Computed values

- Sc2CoNiGa10 (P4/mmm), neutral Ga vacancy (next to 8 Ga and 4 Sc), 28-atom cell, from the pure elements: PET-MAD-S 1.6 (machine-learned potential) formation energy E_f 0.90 eV
- monoclinic CoFeP₄ (P2/m, #10), neutral P vacancy (next to 1 Co, 2 Fe and 1 P), 24-atom host supercell: PBEsol+DMFT largest long-lived d-shell local moment in the paramagnetic state 0.337 μ_B, maximum equal-time d-shell moment 1.599 μ_B
- monoclinic Sn₂BaTe₃ (C2/m, #12): HSE06 calculated bandgap 1.16 eV
- Zn₂Ti₃O, thin film exposing the (001) face, slab thickness of about 8 Å, indexed in the ordered cell, Ti atoms nearest the surface replaced with Cr: r2SCAN average DOS within approximately ±0.2 eV of the Fermi level 0.628 states/eV per atom, spin polarisation near the Fermi level 2.17 %, largest atomic spin magnetic moment 3.863 μ_B